Compound	Space group	Case	Functional	Remark	Result
Ru3ScC	Pm-3m	substitutional Hf impurity at the Sc site (Hf_Sc), 25% Hf doping	r²SCAN	-	DOS near EF (about ±0.4 eV) 0.486 states/eV per atom
CdSn3SeTe3	Pmmm	-	GGA-PBEsol	-	DOS near EF (about ±0.4 eV) 0.194 states/eV per atom
MoTiS2Se2	P3m1	neutral native Mo interstitial (Mo_i), cell size N_atoms = 24	rVV10	-	DOS near EF (about ±0.4 eV) 0.417 states/eV per atom
Bi3Co	Pnma	substitutional In impurity at the Bi site (In_Bi) (site 3 of 3), 8.33% In doping	GGA-PBE	-	DOS near EF (about ±0.4 eV) 0.658 states/eV per atom
SnSi5C4Ge2	P1	-	GGA-PBEsol	-	DOS near EF (about ±0.4 eV) 0.193 states/eV per atom
AlCu3	Pmmn	-	GGA-PBEsol	-	DOS near EF (about ±0.4 eV) 0.316 states/eV per atom
Hf2TaWC3	R3m	-	GGA-PBE	-	DOS near EF (about ±0.4 eV) 0.465 states/eV per atom
TiZrH2	Pmmm	neutral Zr vacancy (V_Zr), cell size N_atoms = 32	PBE+rVV10L	-	DOS near EF (about ±0.4 eV) 0.616 states/eV per atom
Zn3Mg5	Amm2	-	GGA-PBE	-	DOS near EF (about ±0.4 eV) 0.319 states/eV per atom; max. Γ phonon freq. (computed cell) 305.4 1/cm
Ni4ZrSrP4	C2/m	neutral Ni-on-P antisite (Ni_P) (site 1 of 2), cell size N_atoms = 30	GGA-PBEsol	-	DOS near EF (about ±0.4 eV) 0.474 states/eV per atom
Sr-122	I4/mmm	-	LDA	doubtful	DOS near EF (about ±0.4 eV) 0.783 states/eV per atom
Ni5Pt3Si8	Pm	substitutional Pd impurity at the Ni site (Pd_Ni) (site 2 of 5), 10% Pd doping	GGA-PBE	-	DOS near EF (about ±0.4 eV) 0.301 states/eV per atom